{"formula": "tetragonal Al1 Ni5 Te2", "sg": "I4/mmm, tetragonal", "xc": "r2SCAN+rVV10", "unscreened plasma energy of free electrons [eV]": 3.02, "least unscreened plasma energy over polarisations [eV]": 1.52, "lowest plasmon [eV]": 18.41, "plasmonic quality −ε1/ε2 at 633 nm": 0.15, "sunlight absorbed by an opaque piece [%]": 41, "daylight through a 10 nm film [%]": 22}
{"formula": "Ta7Ir6", "sg": "R-3m", "xc": "r2SCAN", "unscreened plasma energy of free electrons [eV]": 2.80, "least unscreened plasma energy over polarisations [eV]": 2.40, "lowest plasmon [eV]": 16.21, "sunlight absorbed by an opaque piece [%]": 40, "daylight through a 10 nm film [%]": 17, "width of hyperbolic range [eV]": 0.00}
{"formula": "rhombohedral Ge1 Pd2 Sr1", "sg": "R-3m, rhombohedral", "xc": "r2SCAN", "unscreened plasma energy of free electrons [eV]": 6.32, "least unscreened plasma energy over polarisations [eV]": 2.33, "lowest plasmon [eV]": 10.52, "plasmonic quality −ε1/ε2 at 633 nm": 0.62, "sunlight absorbed by an opaque piece [%]": 37, "daylight through a 10 nm film [%]": 50}
{"formula": "hexagonal Fe1 Sb2 Sc3 Zr3", "sg": "P-62m, hexagonal", "xc": "r2SCAN", "unscreened plasma energy of free electrons [eV]": 2.13, "least unscreened plasma energy over polarisations [eV]": 1.59, "lowest plasmon [eV]": 15.87, "sunlight absorbed by an opaque piece [%]": 49, "daylight through a 10 nm film [%]": 32, "width of hyperbolic range [eV]": 0.00}
{"formula": "tetragonal Al3 Pd1 Ru2", "sg": "P4/mmm, tetragonal", "xc": "r2SCAN", "unscreened plasma energy of free electrons [eV]": 5.43, "least unscreened plasma energy over polarisations [eV]": 3.95, "sunlight absorbed by an opaque piece [%]": 43, "daylight through a 10 nm film [%]": 37, "mean interband ε2 from 800 to 2500 nm": 24}
{"formula": "Ba2PtAgN", "sg": "P4/mmm", "xc": "r2SCAN+rVV10", "unscreened plasma energy of free electrons [eV]": 3.75, "least unscreened plasma energy over polarisations [eV]": 3.24, "lowest plasmon [eV]": 10.11, "plasmonic quality −ε1/ε2 at 633 nm": 0.04, "sunlight absorbed by an opaque piece [%]": 53, "daylight through a 10 nm film [%]": 53}
{"formula": "rhombohedral Ag1 B1 Ti1", "sg": "R-3m, rhombohedral", "xc": "r2SCAN", "unscreened plasma energy of free electrons [eV]": 2.59, "least unscreened plasma energy over polarisations [eV]": 2.17, "lowest plasmon [eV]": 10.21, "plasmonic quality −ε1/ε2 at 633 nm": 0.67, "sunlight absorbed by an opaque piece [%]": 40, "daylight through a 10 nm film [%]": 35}
{"formula": "tetragonal Ba2 Cu1 Ga3 Sn4", "sg": "P-4m2, tetragonal", "xc": "r2SCAN", "unscreened plasma energy of free electrons [eV]": 4.65, "least unscreened plasma energy over polarisations [eV]": 1.51, "lowest plasmon [eV]": 11.63, "plasmonic quality −ε1/ε2 at 633 nm": 0.03, "sunlight absorbed by an opaque piece [%]": 39, "daylight through a 10 nm film [%]": 19}
{"formula": "orthorhombic Al1 Ga1 La1", "sg": "Pnma, orthorhombic", "xc": "r2SCAN", "unscreened plasma energy of free electrons [eV]": 2.50, "least unscreened plasma energy over polarisations [eV]": 2.25, "lowest plasmon [eV]": 13.03, "sunlight absorbed by an opaque piece [%]": 42, "daylight through a 10 nm film [%]": 20, "width of hyperbolic range [eV]": 0.00}
{"formula": "hexagonal aluminium diboride", "sg": "P6/mmm, hexagonal", "xc": "r2SCAN", "unscreened plasma energy of free electrons [eV]": 9.19, "least unscreened plasma energy over polarisations [eV]": 8.44, "lowest plasmon [eV]": 3.10, "interband onset [eV]": 3.80, "width of clear window above plasmon [eV]": 0.70, "plasmonic quality −ε1/ε2 at 633 nm": 3.0}
{"formula": "Pt3Ga7", "sg": "Im-3m", "xc": "r2SCAN", "unscreened plasma energy of free electrons [eV]": 4.98, "lowest plasmon [eV]": 14.89, "plasmonic quality −ε1/ε2 at 633 nm": 0.03, "sunlight absorbed by an opaque piece [%]": 41, "daylight through a 10 nm film [%]": 21, "mean interband ε2 from 800 to 2500 nm": 29}
{"formula": "rhombohedral Ag1 Pd6 Se8", "sg": "R-3, rhombohedral", "xc": "r2SCAN", "unscreened plasma energy of free electrons [eV]": 2.20, "least unscreened plasma energy over polarisations [eV]": 2.07, "lowest plasmon [eV]": 18.42, "plasmonic quality −ε1/ε2 at 633 nm": 0.07, "sunlight absorbed by an opaque piece [%]": 45, "daylight through a 10 nm film [%]": 28}
{"formula": "orthorhombic Mn3 Rh1", "sg": "Immm, orthorhombic", "xc": "r2SCAN", "unscreened plasma energy of free electrons [eV]": 3.79, "least unscreened plasma energy over polarisations [eV]": 2.85, "lowest plasmon [eV]": 10.97, "sunlight absorbed by an opaque piece [%]": 44, "daylight through a 10 nm film [%]": 16, "width of hyperbolic range [eV]": 0.00}
{"formula": "La5Sb4Te", "sg": "Immm", "xc": "r2SCAN+rVV10", "unscreened plasma energy of free electrons [eV]": 2.73, "least unscreened plasma energy over polarisations [eV]": 2.59, "lowest plasmon [eV]": 0.80, "interband onset [eV]": 1.16, "width of clear window above plasmon [eV]": 0.36, "sunlight absorbed by an opaque piece [%]": 64}
{"formula": "tetragonal Ga5 Ir1 Y1", "sg": "P4/mmm, tetragonal", "xc": "r2SCAN", "unscreened plasma energy of free electrons [eV]": 5.07, "least unscreened plasma energy over polarisations [eV]": 4.41, "lowest plasmon [eV]": 14.65, "sunlight absorbed by an opaque piece [%]": 40, "daylight through a 10 nm film [%]": 22, "width of hyperbolic range [eV]": 0.00}
{"formula": "orthorhombic Al3 Hf1 Pd1 Rh2 Zr2", "sg": "Amm2, orthorhombic", "xc": "r2SCAN", "unscreened plasma energy of free electrons [eV]": 3.50, "least unscreened plasma energy over polarisations [eV]": 2.04, "lowest plasmon [eV]": 16.88, "sunlight absorbed by an opaque piece [%]": 43, "daylight through a 10 nm film [%]": 16, "width of hyperbolic range [eV]": 0.10}
{"formula": "monoclinic S5 Sc6 Zn1", "sg": "C2/m, monoclinic", "xc": "r2SCAN", "unscreened plasma energy of free electrons [eV]": 3.38, "least unscreened plasma energy over polarisations [eV]": 3.29, "lowest plasmon [eV]": 18.74, "plasmonic quality −ε1/ε2 at 633 nm": 0.51, "sunlight absorbed by an opaque piece [%]": 45, "daylight through a 10 nm film [%]": 43}
{"formula": "La2Mg4RhAg", "sg": "Amm2", "xc": "r2SCAN", "unscreened plasma energy of free electrons [eV]": 3.00, "least unscreened plasma energy over polarisations [eV]": 2.14, "lowest plasmon [eV]": 10.99, "plasmonic quality −ε1/ε2 at 633 nm": 0.30, "sunlight absorbed by an opaque piece [%]": 39, "daylight through a 10 nm film [%]": 26}
{"formula": "trigonal Bi2 La3 S1", "sg": "P-3m1, trigonal", "xc": "r2SCAN+rVV10", "unscreened plasma energy of free electrons [eV]": 2.67, "least unscreened plasma energy over polarisations [eV]": 2.07, "lowest plasmon [eV]": 11.16, "interband onset [eV]": 0.34, "sunlight absorbed by an opaque piece [%]": 64, "daylight through a 10 nm film [%]": 41}
{"formula": "orthorhombic Cu1 Ga1 Mg1", "sg": "Pnma, orthorhombic", "xc": "r2SCAN", "unscreened plasma energy of free electrons [eV]": 5.84, "least unscreened plasma energy over polarisations [eV]": 5.21, "lowest plasmon [eV]": 13.79, "plasmonic quality −ε1/ε2 at 633 nm": 0.50, "sunlight absorbed by an opaque piece [%]": 28, "daylight through a 10 nm film [%]": 17}
{"formula": "LaRhPdIn", "sg": "P-3m1", "xc": "r2SCAN", "unscreened plasma energy of free electrons [eV]": 4.12, "least unscreened plasma energy over polarisations [eV]": 3.15, "lowest plasmon [eV]": 11.06, "plasmonic quality −ε1/ε2 at 633 nm": 0.18, "sunlight absorbed by an opaque piece [%]": 41, "daylight through a 10 nm film [%]": 32}
{"formula": "rhombohedral Al1 Y1 Zn17", "sg": "R3m, rhombohedral", "xc": "r2SCAN", "unscreened plasma energy of free electrons [eV]": 4.66, "lowest plasmon [eV]": 12.43, "plasmonic quality −ε1/ε2 at 633 nm": 0.38, "sunlight absorbed by an opaque piece [%]": 26, "daylight through a 10 nm film [%]": 10, "width of hyperbolic range [eV]": 0.00}
{"formula": "orthorhombic Pr1 Rh1 Si2", "sg": "Cmcm, orthorhombic", "xc": "r2SCAN", "unscreened plasma energy of free electrons [eV]": 4.86, "least unscreened plasma energy over polarisations [eV]": 2.99, "lowest plasmon [eV]": 16.07, "sunlight absorbed by an opaque piece [%]": 45, "daylight through a 10 nm film [%]": 32, "width of hyperbolic range [eV]": 0.00}
{"formula": "monoclinic Ba3 Ga2 Ge4", "sg": "C2/m, monoclinic", "xc": "r2SCAN", "unscreened plasma energy of free electrons [eV]": 2.96, "least unscreened plasma energy over polarisations [eV]": 2.57, "lowest plasmon [eV]": 11.29, "sunlight absorbed by an opaque piece [%]": 58, "daylight through a 10 nm film [%]": 31, "width of hyperbolic range [eV]": 0.00}
{"formula": "orthorhombic barium bismuth oxide", "sg": "Imma, orthorhombic", "xc": "r2SCAN", "unscreened plasma energy of free electrons [eV]": 3.71, "least unscreened plasma energy over polarisations [eV]": 3.45, "lowest plasmon [eV]": 1.68, "interband onset [eV]": 2.40, "width of clear window above plasmon [eV]": 0.73, "sunlight absorbed by an opaque piece [%]": 59}
{"formula": "YNiP", "sg": "P-6m2", "xc": "r2SCAN", "unscreened plasma energy of free electrons [eV]": 3.43, "least unscreened plasma energy over polarisations [eV]": 1.66, "lowest plasmon [eV]": 16.99, "plasmonic quality −ε1/ε2 at 633 nm": 0.11, "sunlight absorbed by an opaque piece [%]": 53, "daylight through a 10 nm film [%]": 45}
{"formula": "orthorhombic Ca5 In1 Pd6", "sg": "Immm, orthorhombic", "xc": "r2SCAN", "unscreened plasma energy of free electrons [eV]": 4.29, "least unscreened plasma energy over polarisations [eV]": 4.09, "lowest plasmon [eV]": 10.13, "plasmonic quality −ε1/ε2 at 633 nm": 1.2, "sunlight absorbed by an opaque piece [%]": 30, "daylight through a 10 nm film [%]": 48}
{"formula": "trigonal Ir12 Si7 Zr2", "sg": "P-3, trigonal", "xc": "r2SCAN", "unscreened plasma energy of free electrons [eV]": 1.26, "least unscreened plasma energy over polarisations [eV]": 1.06, "lowest plasmon [eV]": 23.38, "sunlight absorbed by an opaque piece [%]": 46, "daylight through a 10 nm film [%]": 18, "width of hyperbolic range [eV]": 0.00}
{"formula": "orthorhombic Ba1 Ni1 Si1", "sg": "Cmce, orthorhombic", "xc": "r2SCAN", "unscreened plasma energy of free electrons [eV]": 2.98, "least unscreened plasma energy over polarisations [eV]": 1.76, "lowest plasmon [eV]": 11.03, "plasmonic quality −ε1/ε2 at 633 nm": 0.10, "sunlight absorbed by an opaque piece [%]": 53, "daylight through a 10 nm film [%]": 45}
{"formula": "ZrRu6Al5", "sg": "Immm", "xc": "r2SCAN", "unscreened plasma energy of free electrons [eV]": 4.40, "least unscreened plasma energy over polarisations [eV]": 3.86, "lowest plasmon [eV]": 22.19, "sunlight absorbed by an opaque piece [%]": 42, "daylight through a 10 nm film [%]": 42, "width of hyperbolic range [eV]": 0.00}
{"formula": "rhombohedral C1 In1 V2", "sg": "R-3m, rhombohedral", "xc": "r2SCAN", "unscreened plasma energy of free electrons [eV]": 3.06, "lowest plasmon [eV]": 12.82, "sunlight absorbed by an opaque piece [%]": 45, "daylight through a 10 nm film [%]": 19, "mean interband ε2 from 800 to 2500 nm": 33}
{"formula": "orthorhombic Al1 Sr2 Zn1", "sg": "Amm2, orthorhombic", "xc": "r2SCAN", "unscreened plasma energy of free electrons [eV]": 3.31, "least unscreened plasma energy over polarisations [eV]": 2.17, "lowest plasmon [eV]": 9.89, "plasmonic quality −ε1/ε2 at 633 nm": 0.49, "sunlight absorbed by an opaque piece [%]": 46, "daylight through a 10 nm film [%]": 44}